Simulation summary

We ran HISS on substitutional P at a Si dangling-bond site back-bonded to three N atoms near the SiO2/Si3N4 interface (6.8 Å deep in a-Si3N4, measured from interface 1) (remark: one site in one model; shallow levels aren't counted) and found that its energetically favored charge state with the Fermi level at the top of the valence band of amorphous Si3N4 is 2 e and its most stable charge state when EF lies at the CBM of a-Si3N4 is -2 e.